Simulation summary

Cd$_6$Te$_5$Se (Cm, No. 8)
functional: DFT-r2SCAN
wavenumber of the lowest-lying optical phonon at the Brillouin zone centre (negative if imaginary): 26.55 cm-1

SrMg2P2 (I4/mmm)
functional: DFT-r2SCAN
wavenumber of the lowest-lying optical phonon at the Brillouin zone centre (negative if imaginary): 46.87 cm-1